## 4H-SiC (P63mc), Si on C's site next to interstitial O, on the quasi-cubic site of C, net spin 1 μB at charge +1 and 0 μB at charge 0
DD-r2SCAN + one-dimensional multiphonon theory with HSE06 coupling results
remark: one charge is never the lowest (negative U); from an extrapolated curve; depends on where the coupling is taken; such values missed their lab check badly, and real capture can be far faster
hole capture cross-section σ_p at 300 K via direct multiphonon emission, defect charge q = 0 before capture: 8.4e-16 cm²

## amorphous In-Ga-Zn oxide (In:Ga:Zn = 10:1:1), O atom (bonded to 3 In and 1 Zn; 3.65 Å from the defect) at an O vacancy (charge +2; the missing O was bonded to 2 In and 1 Zn; nearest metals Zn at 1.9 Å, In at 2.2 Å, In at 2.3 Å, In at 3.2 Å and In at 3.5 Å)
r2SCAN results
remark: not checked against measurements; a learned potential made the glass; without the cell's charged background, about 0.2 eV higher per unit of positive charge; with the core hole its sign may differ
initial-state contribution to the O 1s binding energy shift from the average over O atoms in the defect-free film: 0.20 eV
initial-state ΔBE(O 1s) vs. the same atom without the defect: -0.11 eV

## migration of the complex of substitutional Cl and a vacancy on Ir sites along the Σ3 (111) symmetric tilt grain boundary about [1-10] in CsCl-structured IrAl
r2SCAN results
remark: not checked against measurements
segregation energy referenced to the identical defect in bulk IrAl (negative values favor segregation): -2.84 eV

## TiC(100)-supported Nb_4 cluster (bare support), lowest-energy geometry found, no chemical reaction with the support
RPBE results
remark: the same calculation in r2SCAN+rVV10 missed its lab check; rests on an intact structure that is metastable against reacting with the surface; a cluster reacted with the surface in this method; the heaped form may be barely stable, or a saddle
E_detach (one atom to an isolated adatom): 1.49 eV

## monoclinic HfO2, interstitial Ta, charge state +3
r2SCAN results
remark: such values missed their lab check, which had only other elements; the ground state's spin is unsure; the frozen core may make Hf's shifts 10 to 20% too large
ΔE_B(Hf 4f) w.r.t. perfect bulk (initial-state approx., 1 atom, 2.5 Å from defect center): -0.27 eV
Hf 4f binding energy shift from the defect-free crystal in the initial-state approximation, for one atom 2.9 Å from the defect centre (lower value of 2 site types at this distance): 0.51 eV
initial-state ΔE_B(Hf 4f) w.r.t. perfect crystal (one atom at r = 2.9 Å from defect center, higher-valued of 2 site types at this r): 0.68 eV
ΔE_B(Hf 4f) w.r.t. perfect bulk (initial-state approx., 1 atom, 3.0 Å from defect center): 0.56 eV
ΔE_B(Hf 4f) w.r.t. perfect bulk (initial-state approx., 1 atom, 3.1 Å from defect center): 0.48 eV
ΔE_B(Hf 4f) w.r.t. perfect bulk (initial-state approx., 1 atom, 3.3 Å from defect center): 0.71 eV

## Cu (Fm-3m, no. 225), pair of substitutional Mn and S atoms on the Cu sublattice, 108-site cell, d_pair = 3.60 Å, site-to-site distance 3.57 Å, 4 host neighbors in common
r2SCAN results
change in total relaxation volume on association of the two defects: 0.0 Å³
maximum host-atom displacement: 0.05 Å
QTAIM atomic charge q(Mn): 0.71 e
closest Mn-Cu contact: 2.55 Å
distance of the manganese atom from its nominal lattice position: 0.03 Å
QTAIM atomic charge q(S): -0.75 e

## tetragonal (P42/nmc) Hf0.25Zr0.75O2 with Ti on 3.12% of the cation sites, stress-free, one quasi-random Zr24Hf7TiO64 cell
r2SCAN+rVV10 results
O effective coordination number: 3.2
average first-shell bond length of O: 2.138 Å

## amorphous Al2O3/amorphous InGaZn4O7 heterostructure, O vacancy (charge 0; 2.2 Å into the amorphous InGaZn4O7 from the interface; nearest its centre are Zn at 1.7 Å, Zn at 1.8 Å and Zn at 1.8 Å) in a stack
PBEsol on HSE06 geometries results
remark: atoms' shifts narrowly missed their lab check; one small model of the interface
defect-induced O 1s BE shift in the initial-state approximation (one atom, 3.5 Å from the defect center): 0.01 eV
defect-induced Al 2p BE shift in the initial-state approximation (one atom, 3.6 Å from the defect center): 0.03 eV
defect-induced Zn 2p BE shift in the initial-state approximation (one atom, 3.6 Å from the defect center): -0.02 eV

## HfO2:(Y,V) in the polar Pca2₁ phase, on 9.38% and 9.38% of cation sites respectively, zero pressure, single Hf26Y3V3O64 SQS realization, lowest switching path found with all atoms free to move independently, 32 f.u.
PBEsol results
remark: not checked against measurements; the path passes a structure below both polar states
switching barrier E_b: 22.6 meV per formula unit

## Pt2Si (I4/mmm), free-standing 0.41 nm thick (112) film, 2 atomic layers
PBEsol on rescaled r2SCAN geometries results
remark: this method missed its lab check on elements' work functions
work function Φ: 5.49 eV

## otherwise clean Ge(001)-2×1, reaction SbH* → Sb* + H* (decomposition of an adsorbed fragment; the group's H moves to a surface Ge atom that is three or more bonds from its site) bridging neighbouring atoms of two dimers in one row (Ge and Ge), 2.56 nm² cell
r2SCAN+rVV10 results
R(H-Ge) in the transition-state geometry, new bond: 2.02 Å
d(Sb–H) at the TS (bond cleaved): 2.11 Å
lower bound on the imaginary frequency of the transition state: 851 cm-1

## zinc-blende GaSb, substitutional Pb on the Ga site
r2SCAN+rVV10 with HSE06 band edges results
remark: an unsure finite-size correction; spin-orbit coupling matters here, and is left out; this method missed its lab check
(1+/0) charge transition level above the VBM: 0.81 eV
(1+/0) charge transition level below the CBM: 0.07 eV

## product complex of the gas-phase protolysis Rh(hfac)(CO)2 + H2O2 → Rh(OOH)(CO)2 + Hhfac, singlet; Hhfac: hexafluoroacetylacetone (enol), hfac: hexafluoroacetylacetonate
ωB97M-V//ωB97X-D3(BJ) results
remark: not checked against measurements
relative enthalpy at 298 K (vs. separated reactants): 60.3 kJ mol⁻¹

## anatase TiO2 (I41/amd), Br migration by the interstitial mechanism, path: the lowest for long-range travel within one plane, charge -1
HSE06 results
remark: not checked against measurements
migration energy: 0.87 eV
migration volume ΔV_m = ∂E_m/∂P: -5.4 Å³
biaxial strain sensitivity of the activation energy for migration, (001) plane, tension positive: -101 meV/%
lower limit over orientations of the slope of hopping barrier versus tensile strain, uniaxial loading along [100]: -112 meV/%
highest change in migration barrier per unit tensile strain over all orientations, uniaxial stress along [100]: 32 meV/%

## clean Pt(111) surface, N atom (in C6H18N3Si; bonded to 2 C and Si) of reacted SiH(NMe2)3 (split into C6H18N3Si (on Pt) and H (on Pt)), adsorption density 0.94 nm⁻²
r2SCAN ΔSCF on r2SCAN+rVV10 geometries results
remark: not checked against measurements; other products may be lower
initial-state part of the N 1s shift (relative to N bonded to 2 C and Si in gaseous SiH(NMe2)3, after adding the adsorbate-free surface's work function): 2.24 eV

## amorphous silicon oxycarbide with 9% C and no H (modelled as Si42C10O64), reaction Si-C + HCl → Si-Cl + H-C of one molecule with one Si-C bond, at one 1.88 Å bond picked for a low product, with the attacked Si bonded to 3 O and 1 C, and the leaving C to 4 Si at angles of 108°, 110° and 128° to the bond
transition-state theory on r2SCAN+rVV10 results
remark: not checked against measurements; the glass is a bond-switching model; other bonds change too; may be several orders of magnitude too high; the highest of 2 saddles; no tunnelling or back reaction
log10 of the rate constant in s⁻¹ from the pre-reaction complex at 25 °C: -42.6
log10 per-bond rate (s⁻¹, equilibrated with 1 bar of gas, 25 °C): -42.8